Calculated properties

compound  symmetry  case  method  remark  result
antipolar orthorhombic Pbca Hf0.25Zr0.75O2 with a germanium cation fraction of 3.12%  -  fully relaxed, single Zr24Hf7GeO64 SQS  r2SCAN  not checked against measurements  minimum pseudocubic lattice parameter 5.031 angstrom; intermediate pseudo-cubic cell parameter 5.082 angstrom; long-axis lattice parameter of the pseudocubic cell 5.246 angstrom
gas-phase reaction Ta(CH3O)I4 + CH3OH → Ta(CH3O)2I3 + HI  -  -  ωB97M-V//ωB97X-D3(BJ)  this method missed its lab check on activation energies  enthalpy of the singlet transition state relative to the separated reactants at 298 K -12.2 kJ/mol
amorphous In-Ga-Zn oxide (In:Ga:Zn = 1:1:2)  -  In atom (neighbours O at 2.07, 2.08, 2.11 and 2.12 Å; nearest metal Zn at 2.91 Å; 4.34 Å from the defect) at an O vacancy with one H 3.6 Å away (charge 0; as H on metal; the missing O was bonded to 1 In, 1 Ga and 2 Zn; the metals nearest to the vacant site are In at 2.0 Å, In at 2.0 Å, Zn at 2.1 Å, Ga at 2.6 Å and Zn at 3.3 Å)  r2SCAN  a learned potential made the glass; it may ionize in a larger cell; this form is never the stable one in HSE06  integrated s spin density within the atom's PAW sphere 0.005 electrons; p spin population ρp inside the atom's PAW sphere 0.001 electrons; d component of the site-projected spin magnetisation (PAW sphere) 0.000 electrons
Co(CH2CHCH2)(CO)3 adsorbed on Si-terminated CoSi2(111) precovered with 5.4 CH3 per nm²  -  1.49 nm² cell  RPBE//rev-vdW-DF2  the same calculation in rev-vdW-DF2 missed its lab check on clean surfaces; the surface itself rearranges; it binds differently on the clean surface  adsorption energy relative to that on the clean surface (positive = destabilized) 0.05 eV
zinc blende silicon carbide  -  Mo_Si, 3C polytype, charge 0, spin 1, about Td symmetry, nucleus: Si with 4 C at 1.87 to 1.89 Å, 3.12 Å from the atom with the most spin, mean of 12 alike  HSE06  the isotropic part lacks core polarization  Si-29 contact hyperfine constant -24.1 MHz; anisotropic ²⁹Si hyperfine constant b (A∥ = a + 2b) -1.45 MHz
amorphous Ga-Zn-O with Ga:Zn = 5:1  -  O atom (of a hydroxyl; neighbours Ga at 1.90 Å (which has 4 O), Ga at 1.91 Å (4 O); H at 0.973 Å; 0.97 Å from the defect) at an O vacancy holding two H (charge +2; as one H on metal and a hydroxyl; the missing O was bonded to 2 Ga and 1 Zn; nearest metals Ga at 1.8 Å, Ga at 2.1 Å, Zn at 2.5 Å, Ga at 2.9 Å and Ga at 3.1 Å)  HSE06 ΔSCF on r2SCAN geometries  a learned potential made the glass; without the cell's charged background, about 0.2 eV higher per unit of positive charge  ΔBE(O 1s) relative to the O mean in the defect-free film 2.14 eV
aluminum arsenide  F-43m  cleavage on the (111) plane, stepped fracture surface, in-plane cell vectors of 8.03 and 8.03 Å at 60° to each other  r2SCAN+rVV10 on r2SCAN geometries  not checked against measurements; may depend on the slab's thickness  work of cleavage into two relaxed surfaces with the energetically most favourable structure found at the r2SCAN level 2.28 J/m²
same-plane divacancy V_2Se in freestanding 1L-SnSe (puckered phase)  -  -  dielectric-dependent range-separated hybrid r2SCAN  an unsure charge correction; a charge is only barely stable; such values missed their lab check  (2+/+) charge transition level above the VBM 0.66 eV; (2+/+) charge transition level below the CBM 1.53 eV; ε(+2/+1) − E_vac -4.42 eV
AlN  F-43m  in shear on (111) along [1-10], other stresses relaxed  r2SCAN  -  strain normal to the shear plane at 21% shear strain -0.8 %; strain normal to the shear plane at 24.5% shear strain -1.2 %; strain normal to the shear plane at 28% shear strain -1.6 %; strain normal to the shear plane at 30.2% shear strain -1.9 %; strain normal to the shear plane at 31.5% shear strain -2.0 %; strain normal to the shear plane at 33.2% shear strain -2.2 %
low-density a-InGaZnO4 model with ρ = 5.53 g·cm⁻³  -  Zn atom (bonded to 4 O; 3.32 Å from the defect) at an O vacancy with one H 2.7 Å away (charge -1; as H on metal; the missing O was bonded to 1 Ga and 2 Zn; the metals nearest to the vacant site are Ga at 1.4 Å, Zn at 1.8 Å, Ga at 2.9 Å, Zn at 3.4 Å and Ga at 3.7 Å)  HSE06 on r2SCAN geometries  such values missed their lab check; a learned potential made the glass; metals trap two of the electrons, and in HSE06 such forms are almost never as stable as charge +1; the sign means little, as η is near 1  nuclear quadrupole coupling constant C_Q of ⁶⁷Zn 15.7 MHz
OH-terminated m-ZrO2(-111) (4.5 bridging OH nm⁻²)  -  N atom (bonded to C and N, and to Zr of the surface) of intact adsorbed 1,2,4-triazole, coverage 0.75 × 10¹⁴ cm⁻²  r2SCAN ΔSCF on r2SCAN+rVV10 geometries  its lab check passed, but had no case like this  N 1s binding energy (referenced to the vacuum level of the adsorbate-free surface, calibrated to one measured line) 405.09 eV
amorphous In-Ga-O with In:Ga = 1:5  -  O atom (bonded to 3 Ga at 1.83 to 2.12 Å), melt-quench model no. 3, without defects  r2SCAN  such values missed their lab check; a learned potential made the glass  NQCC C_Q for ¹⁷O 4.69 MHz; EFG asymmetry parameter η 0.26
niobium disilicide  P6_222  Y_Nb, rich limits from the elemental reference phases or the onset of spontaneous vacancy formation, neglecting secondary compound phases  RPBE on r2SCAN geometries  not checked against measurements  Y impurity formation energy in the Nb-rich limit, referenced to bulk Y 1.70 eV; Y impurity formation energy in the Si-rich limit, referenced to bulk Y 0.12 eV
gaseous Mn(OH)(CO)3  -  name: tricarbonyl(hydroxo)manganese  binary-encounter-Bethe (BEB) theory on Hartree-Fock orbitals with an ωB97M-V threshold  not checked against measurements; its ionization threshold is unsure  k_ion (Maxwellian electrons, kBT = 2 eV) 1.9e-16 m³/s
reaction Ru(dmpd)2* → Ru(CH3C(CH2)CHC(CH2)CH2)(dmpd)* + H* on Ru(10-15) precovered with 1.2 dmpd per nm²  -  1.69 nm² cell, dmpd: 2,4-dimethylpentadienyl  rev-vdW-DF2  this method missed its lab check on clean surfaces' barriers; an adsorbed state may be short-lived  transition-state energy relative to the adsorbed reactant 0.29 eV
clean (001) surface of GaAs in the β2(2×4) structure  -  reaction H2O(g) → OH* + H* (dissociative adsorption; OH goes to the Ga atom and H to the As atom) at a threefold atom at the trench's edge and the dimer atom that it bears (bare Ga and bare As), 2.55 nm² supercell  r2SCAN+rVV10  -  change in activation energy on including ZPE, with the adsorbed state as the initial state -0.17 eV; ΔZPE of the transition state relative to the separated reactants -0.08 eV; zero-point correction to E_ads before reaction 0.09 eV; difference in zero-point energy between the product and the separated reactants (product minus reactants) -0.02 eV